Computed values

DFT (PBEsol) run on K2NaAlP2 (Ibam), Ba substituting for K, 1 in 8 (remark: doubtful: the moment doesn't fit the electron count, so bands are partly filled on this k-mesh) finished: total spin magnetic moment of the cell = 0.700 μB, maximum local spin moment = 0.075 μB
mBEEF run on K2TlSbCl6 (R3), neutral K vacancy (site 2 of 2), 30-atom cell (remark: doubtful: the moment doesn't fit the electron count, so bands are partly filled on this k-mesh) finished: total spin magnetic moment of the cell = 0.778 μB, maximum local spin moment = 0.161 μB
optPBE-vdW run on Mg3NiO4 (Pm-3m), Fe substituting for Ni, 1 in 8 (remark: doubtful: the moment doesn't fit the electron count, so bands are partly filled on this k-mesh) finished: total spin magnetic moment of the cell = 2.197 μB, maximum local spin moment = 3.334 μB
DFT (PBEsol) run on ScSH (P6̄m2), Cd-for-Sc substitution, 1 out of 8 (remark: doubtful) finished: total spin magnetic moment of the cell = 0.155 μB, maximum local spin moment = 0.018 μB
DFT (r2SCAN) run on CaIn2PbCl6 (R3), neutral In interstitial, 30-atom cell finished: total spin magnetic moment of the cell = 0.997 μB, maximum local spin moment = 0.184 μB
DFT (r2SCAN) run on ZnCd₃Se₄ (P4̄3m), vanadium-for-Zn substitution, 1 out of 4 finished: total spin magnetic moment of the cell = 2.928 μB, maximum local spin moment = 2.467 μB
mBEEF run on Na2FeGeS4 (I-4), neutral Na interstitial, 32-atom cell finished: total spin magnetic moment of the cell = 15 μB, maximum local spin moment = 3.387 μB
r2SCAN+D3(BJ) run on Mg₂SnSiN₄ (P222₁), neutral vacancy on the Si sublattice, 32 atoms/cell finished: total spin magnetic moment of the cell = 4 μB, maximum local spin moment = 0.725 μB
SOGGA11 run on zinc-blende InAs (F-43m), Nb substituting for In, 25% Nb finished: total spin magnetic moment of the cell = 0.000 μB, maximum local spin moment = 0.000 μB
PBEsol+SOC run on TaIrCoAl (R3m), neutral H interstitial, 32-atom cell (remark: doubtful: the moment doesn't fit the electron count, so bands are partly filled on this k-mesh) finished: total spin magnetic moment of the cell = 0.771 μB, maximum local spin moment = 1.260 μB, largest single-atom μ_orb (magnitude) = 0.063 μB
r2SCAN+rVV10 run on Ti₆CoGa₂ (P6̄2m), Mn-for-Ti substitution (14-fold site), 8.33% Mn doping (remark: doubtful) finished: total spin magnetic moment of the cell = 0.202 μB
DFT (r2SCAN) run on AgCuHgGeS₄ (I4̄), Ni-for-Cu substitution, 1 out of 4 finished: total spin magnetic moment of the cell = 1.074 μB, maximum local spin moment = 0.873 μB